DFT results

hafnium titanium carbide (HfTi5C3) (C2/m), Hf-site Mo, 1 in every 4 substituted by DFT (PBEsol) → average DOS within approximately ±0.4 eV of the Fermi level 0.652 states/eV per atom
BaPdIn intermetallic (C2/m), (110) face, 8.8 Å thick film by HSE06 hybrid DFT → E_vac − E_F 3.41 eV
VFe4Al3 intermetallic (P4/mmm), neutral Fe vacancy (8-fold site), 32-atom supercell by DFT (PBEsol) (remark: doubtful) → total magnetization of the cell 4.266 Bohr magnetons
NiV2F12 (P-1) by HSE06 hybrid DFT → total magnetic moment per atom 0.13 μB/atom
Zr4CoAg3 (P4/mmm) by r2SCAN meta-GGA → atomic volume 19.0 Å³/atom
BaMg2Ag2Ga2 intermetallic (R-3m) by PET-OMat-S (machine-learned potential) → atomic volume 23.8 Å³/atom
CrGe2F6 (P-1), freestanding sheet, 2-layer stack by BEEF-vdW → largest atomic spin magnetic moment 3.737 Bohr magnetons
A15 CoV3, Co-site Cu, 1 in every 8 substituted by BEEF-vdW → average DOS within approximately ±0.4 eV of the Fermi level 1.188 states/eV per atom
lanthanum oxide (LaO2) (P-1), (010) face, 12.7 Å thick film by vdW-DF2 → average DOS within approximately ±0.2 eV of the Fermi level 0.620 states/eV per atom
Hf3TaFe4 intermetallic (P4/mmm), (110) face, 6.5 Å thick film by r2SCAN meta-GGA → surface energy per unit area 2.30 J/m²
NbW3Mo intermetallic (Fmm2), (010) face, 4.5 Å thick film by HSE06 hybrid DFT → calculated electronic band gap 0.00 eV
PtAu2Zn intermetallic (P4mm), Zn-site Mg, 1 in every 8 substituted by HSE06 hybrid DFT → average DOS within approximately ±0.4 eV of the Fermi level 0.247 states/eV per atom